DFT results

crystal & case & functional & remark & Ga 1s binding energy shift in the initial-state approximation, relative to the Ga mean in the pristine film [eV] & initial-state chemical shift of the Ga 1s XPS binding energy from the same atom's defect-free value [eV] \\
\hline
low-density non-crystalline InGaZnO4 (mass density 4.75 g/cm³) & Ga atom (bonded to 4 O; 3.27 Å from the defect) at interstitial H (charge -1; as H on metal; nearest metals Zn at 1.7 Å, In at 1.8 Å, Zn at 2.9 Å, In at 3.2 Å and Ga at 3.3 Å) & r2SCAN & not checked against measurements; a learned potential made the glass; usually not the lowest form at this charge; without the cell's charged background, about 0.2 eV higher per unit of positive charge; with the core hole its sign may differ & -0.37 & -0.46 \\